| compound | symmetry | system | method | remark | result |
|---|---|---|---|---|---|
| Cd6Co | R-3 | - | PBEsol+SOC | - | density of states within about 0.2 eV of the Fermi level 0.574 states/eV per atom; largest spin moment on one atom 0.816 μB; largest orbital moment on one atom, in size 0.121 μB |
| tetragonal Mg2Sc2Cu | No. 139 | - | r²SCAN | - | density of states within about 0.2 eV of the Fermi level 0.610 states/eV per atom; shear modulus (Hill average) 34.36 GPa; Young's modulus (Hill average) 86.13 GPa; elastic constant C11 106.9 GPa; elastic constant C12 32.57 GPa; elastic constant C13 48.01 GPa |
| cubic ScPtAuAl | No. 216 | - | HSEsol+SOC | - | density of states within about 0.2 eV of the Fermi level 0.371 states/eV per atom; mean Fermi velocity 8.308 10⁵ m/s |
| Cu2Co3 | Fmmm | at 5 GPa | r²SCAN | - | density of states within about 0.2 eV of the Fermi level 0.738 states/eV per atom; spin polarisation near the Fermi level -64.09 %; largest spin moment on one atom 1.924 μB |
| hexagonal PtAu4In | No. 187 | - | r²SCAN | - | density of states within about 0.2 eV of the Fermi level 0.367 states/eV per atom |
| tetragonal YIr2GeP | No. 107 | - | vdW-DF2 | - | density of states within about 0.2 eV of the Fermi level 0.373 states/eV per atom |
| cubic Hf3GaC | No. 221 | - | MS-B86bl | - | density of states within about 0.2 eV of the Fermi level 0.463 states/eV per atom |
| rhombohedral RuCu3Al3 | No. 160 | - | vdW-DF | - | density of states within about 0.2 eV of the Fermi level 0.506 states/eV per atom |
| orthorhombic Nb3V | No. 63 | - | r²SCAN | - | density of states within about 0.2 eV of the Fermi level 1.419 states/eV per atom |
| orthorhombic Zr7In | No. 65 | at p = 3 GPa | PBEsol | - | density of states within about 0.2 eV of the Fermi level 1.226 states/eV per atom |
| orthorhombic RuIrCu2Al2 | No. 42 | - | HSEsol | - | density of states within about 0.2 eV of the Fermi level 0.264 states/eV per atom |
| tetragonal AuCd4 | No. 139 | - | HSE06 | doubtful: it relaxed to a cell whose proportions differ from the given one's by over 8% | density of states within about 0.2 eV of the Fermi level 0.288 states/eV per atom |
| Hf4FeCuP2 | Pm | +3% uniaxial strain along [001] | BEEF-vdW | - | density of states within about 0.2 eV of the Fermi level 0.614 states/eV per atom |
| cubic RhCoAl2 | No. 225 | - | SCAN+rVV10 | - | density of states within about 0.2 eV of the Fermi level 0.318 states/eV per atom; mean Fermi velocity 4.024 10⁵ m/s |
| La2Cu6Al | P-3m1 | - | PBEsol | - | density of states within about 0.2 eV of the Fermi level 0.542 states/eV per atom |
| monoclinic CaLu2TiP4 | No. 10 | - | PBEsol | - | density of states within about 0.2 eV of the Fermi level 0.191 states/eV per atom |
| rhombohedral Rh3Cu2 | No. 166 | - | WC | - | density of states within about 0.2 eV of the Fermi level 1.075 states/eV per atom |
| orthorhombic MgZr3O | No. 63 | - | TM | - | density of states within about 0.2 eV of the Fermi level 0.611 states/eV per atom |
| orthorhombic RuCrAs2 | No. 26 | - | vdW-DF-C09 | - | density of states within about 0.2 eV of the Fermi level 0.733 states/eV per atom; spin polarisation near the Fermi level 4.90 %; largest spin moment on one atom 2.072 μB |
| tetragonal CoCu4Ag4 | No. 139 | - | PBEsol | not the ground state | density of states within about 0.2 eV of the Fermi level 0.735 states/eV per atom; spin polarisation near the Fermi level -62.11 %; shear modulus (Hill average) 39.46 GPa; Young's modulus (Hill average) 108.2 GPa; elastic constant C11 198.3 GPa; elastic constant C12 95.00 GPa |
| TiCu5As | P4/mmm | - | PBEsol | - | density of states within about 0.2 eV of the Fermi level 0.695 states/eV per atom |
| trigonal Al4NP2Sb | No. 156 | - | HSE06 | - | density of states within about 0.2 eV of the Fermi level 0.058 states/eV per atom |
| tetragonal Mg4ZnGa | No. 123 | [100] axis strained uniaxially by +3% | HSE06 | - | density of states within about 0.2 eV of the Fermi level 0.325 states/eV per atom |
| orthorhombic CoPtNi2Si5 | No. 44 | (001) plane strained biaxially by +4.5% | PBEsol | - | density of states within about 0.2 eV of the Fermi level 0.427 states/eV per atom; energy relative to the unstrained cell 27.66 meV/atom; mean in-plane stress, positive in tension 7.498 GPa |